First-principles data

At the LAK level, HfSiGe2 (P-4m2) shows an electronic DOS in a window of about ±0.2 eV centered on the Fermi energy of 0.182 states/eV per atom and an average Fermi velocity of 2.584 10⁵ m/s. At the mBJ level, ScAgF4 (R-3m) shows a calculated VBM–CBM gap of 3.51 eV. At the PBEsol level, TaTiN2 (Amm2) shows an electronic DOS in a window of about ±0.4 eV centered on the Fermi energy of 0.527 states/eV per atom and a largest single-site spin moment (m_max) of 0.159 μB. At the PBEsol+D3 level, Ga4SeS3 (P3m1) (+1.5% (0001) biaxial strain) shows a calculated minimum direct band gap of 0.982 eV.